At the OFR2 level, AgInSnTa in Pmmm, #47 shows a cell volume per atom of 19 Å³/atom.